DFT results

Rb2Ti(IO3)6 in R-3; r2SCAN; electron density of states mass 6.8 m_e; effective density of conduction states at 300 K 4.4e+20 per cm³; distance to the next conduction band 0.00 eV; hole mass 5.7 m_e; hole density of states mass 5.5 m_e; effective density of valence states at 300 K 3.2e+20 per cm³
C24H26CuO4 in P-1; r2SCAN+rVV10; electron density of states mass 13 m_e; effective density of conduction states at 300 K 1.2e+21 per cm³; distance to the next conduction band of its spin 0.89 eV; distance to the conduction bottom of the other spin 0.90 eV; hole density of states mass 11 m_e; effective density of valence states at 300 K 8.6e+20 per cm³
Ho2O3 in P-3m1; r2SCAN; electron density of states mass 1.3 m_e; effective density of conduction states at 300 K 3.6e+19 per cm³; distance to the next conduction band 1.65 eV; hole mass 1.1 m_e; hole density of states mass 1.1 m_e; effective density of valence states at 300 K 3.1e+19 per cm³
Zn2Si2SbAs3 in C2; r2SCAN; electron density of states mass 0.15 m_e; effective density of conduction states at 300 K 1.5e+18 per cm³; distance to the next conduction band 0.64 eV; hole mass 0.32 m_e; hole density of states mass 0.40 m_e; effective density of valence states at 300 K 6.3e+18 per cm³
NaGaO2 in Pna21; r2SCAN; electron density of states mass 0.37 m_e; effective density of conduction states at 300 K 5.7e+18 per cm³; distance to the next conduction band 3.38 eV; hole mass 3.5 m_e; hole density of states mass 4.5 m_e; effective density of valence states at 300 K 2.4e+20 per cm³
YbThSi2O7 in C2; r2SCAN; electron density of states mass 0.81 m_e; effective density of conduction states at 300 K 1.8e+19 per cm³; distance to the next conduction band 0.81 eV; distance to the next valence band 0.01 eV
MgCl2·4H2O in Pbcn; r2SCAN+rVV10; electron density of states mass 0.44 m_e; effective density of conduction states at 300 K 7.3e+18 per cm³; distance to the next conduction band 1.37 eV; hole mass 5.7 m_e; hole density of states mass 10 m_e; effective density of valence states at 300 K 8.1e+20 per cm³
LuTaO4 in P21/c; r2SCAN; electron density of states mass 5.2 m_e; effective density of conduction states at 300 K 3e+20 per cm³; distance to the next conduction band 0.00 eV; hole mass 2.5 m_e; hole density of states mass 4.0 m_e; effective density of valence states at 300 K 2e+20 per cm³
Na3Ba2USe6 in C2/m; r2SCAN+rVV10; electron density of states mass 11 m_e; effective density of conduction states at 300 K 8.8e+20 per cm³; distance to the next conduction band of its spin 0.00 eV; hole density of states mass 22 m_e; effective density of valence states at 300 K 2.6e+21 per cm³; distance to the next valence band of its spin 0.02 eV
PbPaNS2 in P4/nmm; r2SCAN+rVV10; electron density of states mass 2.2 m_e; effective density of conduction states at 300 K 8.3e+19 per cm³; distance to the next conduction band 0.25 eV; hole mass 1.2 m_e; hole density of states mass 3.2 m_e; effective density of valence states at 300 K 1.4e+20 per cm³
RbInCrBr6 in P312; r2SCAN+U+rVV10; electron density of states mass 12 m_e; effective density of conduction states at 300 K 1.1e+21 per cm³; distance to the next conduction band of its spin 0.03 eV; hole mass 15 m_e; hole density of states mass 17 m_e; effective density of valence states at 300 K 1.7e+21 per cm³
KNaSO4 in P3m1; r2SCAN; electron density of states mass 0.56 m_e; effective density of conduction states at 300 K 1e+19 per cm³; distance to the next conduction band 2.68 eV; hole mass 7.0 m_e; hole density of states mass 21 m_e; effective density of valence states at 300 K 2.4e+21 per cm³
Li3DyEr2S6 in C2/m; r2SCAN; electron density of states mass 1.2 m_e; effective density of conduction states at 300 K 3.2e+19 per cm³; distance to the next conduction band 0.64 eV; hole mass 0.95 m_e; hole density of states mass 2.8 m_e; effective density of valence states at 300 K 1.2e+20 per cm³
C7H4N2O2Se in P21; r2SCAN+rVV10; electron density of states mass 7.6 m_e; effective density of conduction states at 300 K 5.2e+20 per cm³; distance to the next conduction band 0.03 eV; hole mass 4.5 m_e; hole density of states mass 4.1 m_e; effective density of valence states at 300 K 2.1e+20 per cm³
Ra2NF in R-3m; r2SCAN+rVV10; electron density of states mass 1.2 m_e; effective density of conduction states at 300 K 3.4e+19 per cm³; distance to the next conduction band 2.39 eV; hole mass 4.0 m_e; hole density of states mass 12 m_e; effective density of valence states at 300 K 1.1e+21 per cm³
C30H22N2O2S4 in P-1; r2SCAN+rVV10; electron density of states mass 12 m_e; effective density of conduction states at 300 K 9.9e+20 per cm³; distance to the next conduction band 0.88 eV; hole mass 3.6 m_e; hole density of states mass 3.0 m_e; effective density of valence states at 300 K 1.3e+20 per cm³
RbCuMgCl6 in C2; r2SCAN+rVV10; electron density of states mass 8.2 m_e; effective density of conduction states at 300 K 5.8e+20 per cm³; hole mass 8.2 m_e; hole density of states mass 9.8 m_e; effective density of valence states at 300 K 7.7e+20 per cm³; distance to the next valence band 0.15 eV
BaZn2P2 in I4/mmm; r2SCAN; electron density of states mass 0.37 m_e; effective density of conduction states at 300 K 5.7e+18 per cm³; distance to the next conduction band 0.99 eV; hole mass 0.42 m_e; hole density of states mass 0.52 m_e; effective density of valence states at 300 K 9.4e+18 per cm³
AgPSe3 in C2/m; r2SCAN+rVV10; electron density of states mass 1.3 m_e; effective density of conduction states at 300 K 3.8e+19 per cm³; distance to the next conduction band 0.55 eV; hole mass 0.81 m_e; hole density of states mass 3.0 m_e; effective density of valence states at 300 K 1.3e+20 per cm³
C7H5Cl2FN2O3 in P-1; r2SCAN+rVV10; electron density of states mass 2.5 m_e; effective density of conduction states at 300 K 1e+20 per cm³; distance to the next conduction band 0.25 eV; hole mass 9.3 m_e; hole density of states mass 11 m_e; effective density of valence states at 300 K 9.3e+20 per cm³
NbCl5 in P21/c; r2SCAN+rVV10; electron density of states mass 18 m_e; effective density of conduction states at 300 K 1.9e+21 per cm³; distance to the next conduction band 0.00 eV; hole mass 6.5 m_e; hole density of states mass 10 m_e; effective density of valence states at 300 K 8.1e+20 per cm³
PbTe2 in Pa-3; r2SCAN+rVV10; electron density of states mass 2.0 m_e; effective density of conduction states at 300 K 7e+19 per cm³; distance to the next conduction band 0.14 eV; hole mass 0.21 m_e; hole density of states mass 0.45 m_e; effective density of valence states at 300 K 7.6e+18 per cm³
C14H18N2O4S in P-1; r2SCAN+rVV10; electron density of states mass 4.0 m_e; effective density of conduction states at 300 K 2e+20 per cm³; distance to the next conduction band 0.01 eV; hole mass 14 m_e; hole density of states mass 6.7 m_e; effective density of valence states at 300 K 4.4e+20 per cm³
RbY(SO4)2 in P2/c; r2SCAN; electron density of states mass 13 m_e; effective density of conduction states at 300 K 1.2e+21 per cm³; distance to the next conduction band 0.00 eV; hole mass 15 m_e; hole density of states mass 15 m_e; effective density of valence states at 300 K 1.4e+21 per cm³